Computed values

Formula, Symmetry, Case, Theory, Remark, Result
cubic Cu, "Fm3̄m, cubic", "random substitution of copper by tantalum, c = 12.0/100 per lattice site", DFT (PBEsol), -, closest Ta···Ta contact 2.56 Å; d_min(Ta–Cu) 2.54 Å; closest Cu···Cu contact 2.43 Å
one Ne atom on free-standing monolayer 1H-MoS2 with a vacancy of one Mo and three of its S neighbours (cut from the upper face), -, at the TS for diffusion through the layer, rev-vdW-DF2 on r²SCAN+rVV10 geometries, "the defect has reconstructed, with an atom moved to another site", "magnitude of the largest atomic moment opposing the main one, in its PAW sphere 0.19 μB; maximum atomic magnetic moment, absolute value integrated over the PAW sphere 0.20 μB"
Ge (Fd-3m) substitutionally doped with 1.4×10²¹ cm⁻³ Mg (3.12 at.%), -, "periodic dopants in the neutral charge state, undoped r2SCAN lattice vectors, spin-orbit effects omitted, bottom of the conduction band taken at L", HSE06 on r²SCAN geometries, not checked against measurements, "doping-induced shift of the lowest level of the split conduction band edge 0.060 eV; spectral weight (split conduction band edge, lowest level) 71 %; energy shift on doping of the second-lowest component of the split conduction band minimum 0.510 eV; Bloch spectral weight of the next-to-lowest level of the split CB edge 13 %"
tungsten-doped 2H-MoSe₂ (P63/mmc) at a doping level of 6.7×10²⁰ atoms/cm³ (4.17% Mo-site substitution), -, "bulk layered material, ordered neutral dopants, lattice constants fixed at pristine r2SCAN+rVV10 values, SOC neglected", r²SCAN on r²SCAN+rVV10 geometries, the same calculation in HSE06 missed its lab check, "computed bandgap shift upon doping, measured between the host-like band edges 0.004 eV"
MgO, Fm-3m, "Ga on Mg's site next to Ti on Mg's site, in its lowest form at each charge", r2SCAN meta-GGA, the pair may not be bound; not checked against measurements, "ΔV_rel (q = +2, E_F = E_V) 3.4 Å^3; V_rel (q = +2, E_F = CBM) 23.0 Å^3"
gaseous Co(tBu-dad), -, "name: (1,4-di-tert-butyl-1,4-diazabutadiene)cobalt", binary-encounter-Bethe (BEB) theory on Hartree-Fock orbitals with an ωB97M-V threshold, "not checked against measurements; its ionization threshold is unsure; Hartree-Fock's electronic state differs from DFT's, so it's rougher; a ground state's spin is unsure", "k_ion (Maxwellian electrons, k_BT = 2 eV) 3.5e-15 m³/s; k_ion (Maxwellian electrons, k_BT = 3 eV) 1.4e-14 m³/s; k_ion (Maxwellian electrons, k_BT = 5 eV) 5.6e-14 m³/s"
monoclinic ZrO₂, -, "nitrogen on the oxygen site, 3-fold Zr-coordinated O site, mean distance 2.09 Å, total magnetic moment 1 μB for q = +2 and 0 μB for q = +1, metastable configuration for q = +1", HSE06 hybrid DFT, "it has rearranged away from the named sites; one charge is never the lowest (negative U); such barriers missed their lab check, and real ones can be far lower", "classical electron-capture energy barrier from the crossing of the configuration-coordinate curves, initial charge +2 1.77 eV; Marcus electron-capture barrier, q = +2 0.42 eV"
an N dangling bond (backed by two Si) with added F near the interface of Si3N4 on Si(001), -, 4.4 Å into the amorphous Si3N4 from interface 1, HSE06 hybrid DFT, "one site in one model; the site was built around H, so may be tight; a lower structure may be missing; not checked against measurements", "F passivation (binding) energy vs. interstitial F at 4.5 Å depth in amorphous Si₃N₄, E_F − E_V = 0 in Si, positive if bound -0.32 eV; F binding energy (positive if bound) relative to interstitial F 4.5 Å into amorphous Si₃N₄, Fermi level at mid-gap of Si -1.44 eV; F dissociation energy to an interstitial site 4.5 Å into a-Si₃N₄, E_F at the Si CBM (positive if bound) -2.57 eV"
hexagonal BN, -, "vacant boron site adjacent to silicon on the boron site, at the measured lattice, charge -2, atom: B with 4 N at 1.54 to 1.63 Å, 2.9 Å from the defect", r2SCAN meta-GGA, -, net Bader charge on B in the ground state 2.24 e; change in B Bader charge relative to the perfect crystal 0.02 e
gaseous BMe(CH2SiMe3), -, name: methyl(trimethylsilylmethyl)boron, ωB97M-V//ωB97X-D3(BJ), not checked against measurements, IP_ad 5.30 eV
a-In–Ga–Zn–O with cation ratio In:Ga:Zn = 4:2:3, -, "O atom (neighbours Zn at 1.90 Å (which has 4 O), Zn at 1.95 Å (4 O), In at 2.20 Å (5 O), In at 2.32 Å (6 O); 2.52 Å from the defect) at an O vacancy with one H 3.4 Å away (charge -1; as H on metal; the missing O was bonded to 1 In, 1 Ga and 2 Zn; the metals nearest to the vacant site are In at 1.4 Å, In at 2.1 Å, In at 2.1 Å, Zn at 3.0 Å and Ga at 3.4 Å)", LAK ΔSCF on r²SCAN geometries, "not checked against measurements; a learned potential made the glass; metals trap two of the electrons, and in HSE06 such forms are almost never as stable as charge +1; without the cell's charged background, about 0.2 eV higher per unit of positive charge", "E_B(O 1s) − ⟨E_B(O 1s, defect-free film)⟩ -0.70 eV"
amorphous HfO₂ with 6.7 OH groups per square nanometer, -, "reaction O-Hf(C5H5)(NMe2)2* + H2O → O-Hf(C5H5)(NMe2)(OH)* + HNMe2 (co-reactant's ligand exchange; following O-H* + HfCp(NMe2)3 → O-Hf(C5H5)(NMe2)2* + HNMe2; the grafted Hf is bonded to one O and one OH of the surface), 1.19 nm² supercell", RPBE//r²SCAN+rVV10, not checked against measurements; one patch of a glass that a learned potential made, "adsorption energy prior to reaction, negative for binding -0.27 eV; reaction energy from separated reactants to separated products -1.64 eV; E(adsorbed products) − E(separated reactants), before desorption -1.32 eV; desorption energy of the volatile product -0.32 eV"